First-principles data

[DFT (r2SCAN)] hexagonal ZrTiRh6 in P63/mmc, No. 194: interband contribution to ε2 at 3 eV = 27, interband contribution to ε2 at 5 eV = 9.5
[DFT (r2SCAN)] monoclinic VW in P21/m, No. 11: interband contribution to ε2 at 0.5 eV = 51, interband contribution to ε2 at 0.75 eV = 39, interband contribution to ε2 at 1 eV = 30, interband contribution to ε2 at 1.25 eV = 28, interband contribution to ε2 at 1.5 eV = 28, interband contribution to ε2 at 2 eV = 23
[DFT (r2SCAN)] tetragonal Y2PdAg in P4/mmm, No. 123: interband contribution to ε2 at 3 eV = 4.7, interband contribution to ε2 at 5 eV = 8.4
[DFT (r2SCAN)] tetragonal TaSn2 in I4/mcm, No. 140: interband contribution to ε2 at 3 eV = 20, interband contribution to ε2 at 5 eV = 13
[DFT (r2SCAN)] tetragonal Ba2IrPt3Sn4 in P-4m2, No. 115: interband contribution to ε2 at 3 eV = 6.2, interband contribution to ε2 at 5 eV = 7.2
[DFT (r2SCAN)] tetragonal Sr2Y2Ge2O in I4/mmm, No. 139: interband contribution to ε2 at 0.5 eV = 15, interband contribution to ε2 at 0.75 eV = 11, interband contribution to ε2 at 1 eV = 9.8, interband contribution to ε2 at 1.25 eV = 11, interband contribution to ε2 at 1.5 eV = 10, interband contribution to ε2 at 2 eV = 11
[DFT (r2SCAN)] tetragonal Pd2AuZn4 in I4/mmm, No. 139: interband contribution to ε2 at 3 eV = 6.4, interband contribution to ε2 at 5 eV = 4.8
[r²SCAN+rVV10] orthorhombic In2Bi in Fmmm, No. 69: interband contribution to ε2 at 0.5 eV = 47, interband contribution to ε2 at 0.75 eV = 41, interband contribution to ε2 at 1 eV = 41, interband contribution to ε2 at 1.25 eV = 71, interband contribution to ε2 at 1.5 eV = 57, interband contribution to ε2 at 2 eV = 36
[DFT (r2SCAN)] Sc2TeS in P63/mmc: interband contribution to ε2 at 0.5 eV = 60, interband contribution to ε2 at 0.75 eV = 41, interband contribution to ε2 at 1 eV = 28, interband contribution to ε2 at 1.25 eV = 15, interband contribution to ε2 at 1.5 eV = 13, interband contribution to ε2 at 2 eV = 13
[DFT (r2SCAN)] CuAl in P4/nmm: interband contribution to ε2 at 3 eV = 17, interband contribution to ε2 at 5 eV = 6.6
[DFT (r2SCAN)] orthorhombic Y6SbS4 in Cmcm, No. 63: interband contribution to ε2 at 0.5 eV = 64, interband contribution to ε2 at 0.75 eV = 48, interband contribution to ε2 at 1 eV = 34, interband contribution to ε2 at 1.25 eV = 23, interband contribution to ε2 at 1.5 eV = 14, interband contribution to ε2 at 2 eV = 8.0
[DFT (r2SCAN)] HfZrAl2 in Amm2: interband contribution to ε2 at 3 eV = 14, interband contribution to ε2 at 5 eV = 11
[DFT (r2SCAN)] orthorhombic La3Mg3Ga8 in Immm, No. 71: interband contribution to ε2 at 3 eV = 19, interband contribution to ε2 at 5 eV = 6.1
[DFT (r2SCAN)] AgTa4S8 in P63/mmc: interband contribution to ε2 at 3 eV = 6.1, interband contribution to ε2 at 5 eV = 9.5
[DFT (r2SCAN)] monoclinic BaIn2Sn in P21/m, No. 11: interband contribution to ε2 at 0.5 eV = 37, interband contribution to ε2 at 0.75 eV = 31, interband contribution to ε2 at 1 eV = 28, interband contribution to ε2 at 1.25 eV = 23, interband contribution to ε2 at 1.5 eV = 21, interband contribution to ε2 at 2 eV = 23
[DFT (r2SCAN)] cubic FeRhPtZn in F-43m, No. 216: interband contribution to ε2 at 3 eV = 19, interband contribution to ε2 at 5 eV = 7.5